crystal & space group & system & method & result \\
\hline
chromium monocarbide & Fm-3m & under biaxial strain of -2% in the (001) plane & DFT (PBEsol) & lowest optical phonon at the zone centre (negative if imaginary) 431.4 cm⁻¹ \\
Ru$_{2}$V$_{3}$ & P4/mmm & - & DFT (PBEsol) & energy of formation -0.3 eV per atom \\
InAl2N2As & P3m1 & - & DFT (r2SCAN) & volume 16 Å³ per atom \\
Hg$_{3}$MnSe$_{4}$ & P-43m & under biaxial strain of +1% in the (111) plane & N12 & calculated band gap 0.0 eV \\